First-principles data

surface-fluorinated (111)-oriented bixbyite In2O3 (fluorine areal density 10.1 nm⁻²), surface In atom (bonded to 4 F and 3 O; 2.1 Å below the surface's top heavy atom)
functional: r2SCAN ΔSCF on r2SCAN+rVV10 geometries
remark: its lab check passed, but had no case like this; one of several forms of this termination
In 3d5/2 binding energy shift relative to the substrate peak: 1.04 eV
initial-state term of ΔE_B(In 3d5/2) relative to the substrate line: 0.65 eV
final-state contribution to the In 3d5/2 core-level shift relative to the substrate peak: 0.39 eV

clean amorphous InGaZnO4, surface In atom (bonded to 4 O, and to Cl of the adsorbate; 1.1 Å below the adsorbate-free surface's top heavy atom) beside intact adsorbed ZnCl2, surface coverage 0.86 nm⁻²
functional: HSE06 ΔSCF on r2SCAN+rVV10 geometries
remark: its lab check passed, but had no case like this; one small patch, and a learned potential made the glass
In 3d5/2 binding energy shift relative to the substrate peak: 0.11 eV

a-Al2O3 (7.2 OH/nm²), In atom (bonded to 3 Cl, and to 3 O of the surface) of intact adsorbed InCl3, surface coverage 0.90 nm⁻²
functional: PBEsol ΔSCF on r2SCAN+rVV10 geometries
remark: not checked against measurements; one small patch, and a learned potential made the glass; the surface is metastable, as it has a lower form; a bond of the surface opens
shift in In 3d5/2 core ionisation energy relative to indium attached to 3 Cl in InCl3 gas: -2.93 eV

Cl-terminated Si(100)-(2×1) (one Cl per dimer atom), In atom (in C2H6In; bonded to 2 C, and to Cl of the surface) of reacted InMe3 (split into C2H6ClIn (with Cl from the slab, with no bond to the surface) and CH3 (on Si)), surface coverage 0.85 nm⁻²
functional: HSE06 ΔSCF on r2SCAN+rVV10 geometries
remark: not checked against measurements; other products may be lower
indium 3d5/2 core-electron binding energy relative to that of In bonded to 3 C in an isolated In(CH₃)₃ molecule: -0.06 eV

bare Cu(111) slab, In atom (in CH3In; bonded to C, and to 3 Cu of the surface) of reacted InMe3 (split into CH3In (on Cu) and 2 × CH3 (on Cu)), surface coverage 1.14 nm⁻²
functional: PBEsol ΔSCF on r2SCAN+rVV10 geometries
remark: not checked against measurements; other products may be lower
core-level In 3d5/2 binding-energy shift (relative to In bonded to 3 C in gaseous InMe3, after adding the adsorbate-free surface's work function): -1.46 eV

bare C54-TiSi2(001), In atom (bonded to 3 C, and to 2 Si of the surface) of intact adsorbed InMe3, coverage 0.64 per nm²
functional: RPBE ΔSCF on r2SCAN+rVV10 geometries
remark: not checked against measurements; the thin slab distorts; the surface is metastable, as it has a lower form; at best metastable, as a reacted form is lower
core-level In 3d5/2 binding-energy shift (relative to In bonded to 3 C in gaseous InMe3, after adding the adsorbate-free surface's work function): -2.92 eV

bare Al(111) slab, In atom (in C2H6In; bonded to 2 C, and to 2 Al of the surface) of reacted InMe3 (split into C2H6In (on Al) and CH3 (on Al)), surface coverage 0.91 nm⁻²
functional: PBEsol ΔSCF on r2SCAN+rVV10 geometries
remark: not checked against measurements; other products may be lower
core-level In 3d5/2 binding-energy shift (relative to In bonded to 3 C in gaseous InMe3, after adding the adsorbate-free surface's work function): -2.57 eV

hydroxyl-covered wurtzite-type ZnO(0001) bearing 5.6 bridge-bonded OH groups per square nanometer, In atom (in C2H6In; bonded to 2 C, and to 2 O of the surface) of reacted InMe3 (split into C2H6In (on O) and CH3 (on Zn)), surface coverage 0.92 nm⁻²
functional: PBEsol ΔSCF on r2SCAN+rVV10 geometries
remark: not checked against measurements; the slab has an unscreened polarization field; other products may be lower
indium 3d5/2 core-electron binding energy relative to that of In bonded to 3 C in an isolated In(CH₃)₃ molecule: -2.98 eV

gaseous indium triiodide (InI3), In atom (bonded to 3 I), isolated-molecule calculation
functional: r2SCAN ΔSCF on r2SCAN+rVV10 geometries
remark: its lab check passed, but lacked some of these elements
indium 3d5/2 core-electron binding energy relative to that of In bonded to 3 C in an isolated In(CH₃)₃ molecule: 1.93 eV
initial-state part of the In 3d5/2 shift (relative to In bonded to 3 C in gaseous InMe3): 2.54 eV
final-state (screening) part of the In 3d5/2 shift (relative to In bonded to 3 C in gaseous InMe3): -0.61 eV

gaseous chlorodimethylindium (InMe2Cl), In atom (bonded to 2 C and Cl), isolated molecule
functional: PBEsol ΔSCF on r2SCAN+rVV10 geometries
remark: its lab check passed, but lacked some of these elements
indium 3d5/2 core-electron binding energy relative to that of In bonded to 3 C in an isolated In(CH₃)₃ molecule: 0.94 eV

O(2×1)/Mo(110) with threefold-hollow adsorption at θ_O = 0.5, In atom (in CH3In; bonded to C, and to 3 Mo of the surface) of reacted InMe3 (split into CH3In (on Mo) and 2 × CH3 (on Mo)), surface coverage 0.89 nm⁻²
functional: RPBE ΔSCF on r2SCAN+rVV10 geometries
remark: not checked against measurements; other products may be lower
core-level In 3d5/2 binding-energy shift (relative to In bonded to 3 C in gaseous InMe3, after adding the adsorbate-free surface's work function): -0.95 eV

clean (100)-oriented TiN surface, In atom (bonded to 3 C, and to N of the surface) of intact adsorbed InMe3, surface coverage 0.86 nm⁻²
functional: PBEsol ΔSCF on r2SCAN+rVV10 geometries
remark: not checked against measurements; the hole is probably overscreened in this small cell
core-level In 3d5/2 binding-energy shift (relative to In bonded to 3 C in gaseous InMe3, after adding the adsorbate-free surface's work function): -2.74 eV

bare Rh(111) slab, In atom (in C2H6In; bonded to 2 C, and to 3 Rh of the surface) of the adsorbed product of the step InMe3 → InMe2* + Me*, surface coverage 1.01 nm⁻²
functional: PBEsol ΔSCF on r2SCAN+rVV10 geometries
remark: not checked against measurements; the product may have lower forms
core-level In 3d5/2 binding-energy shift (relative to In bonded to 3 C in gaseous InMe3, after adding the adsorbate-free surface's work function): -1.86 eV

SiO2(101) (α-cristobalite, single SiOH: 4.9 nm⁻²), In atom (in C2H8HfInO3; bonded to 2 C and 2 O) of the adsorbed product of the step Hf-O-H* + InMe3 → Hf-O-InMe2* + CH4 (earlier: HfCl4 binds at O-H and loses Cl as HCl, then H2O replaces the grafted group's Cl with OH, releasing HCl (three times)), surface coverage 0.61 nm⁻²
functional: PBEsol ΔSCF on r2SCAN+rVV10 geometries
remark: not checked against measurements; the product may have lower forms
indium 3d5/2 core-electron binding energy relative to that of In bonded to 3 C in an isolated In(CH₃)₃ molecule: 0.01 eV

bare CoSi2(111), ending in a Si-Co-Si trilayer, In atom (bonded to 3 Cl, and to Co and Si of the surface) of intact adsorbed InCl3, coverage 0.91 per nm²
functional: RPBE ΔSCF on r2SCAN+rVV10 geometries
remark: not checked against measurements; at best metastable, as a reacted form is lower
XPS chemical shift of In 3d5/2 vs. In bonded to 3 Cl in InCl3(g) (adsorbate-free surface work function added): -3.38 eV

bare InP(110), surface In atom (bonded to 3 P, and to S of the adsorbate; 0.4 Å below the adsorbate-free surface's top heavy atom) beside intact adsorbed EtSH, coverage 0.68 per nm²
functional: HSE06 ΔSCF on r2SCAN+rVV10 geometries
remark: its lab check passed, but had no case like this
In 3d5/2 binding energy shift relative to the substrate peak: 0.10 eV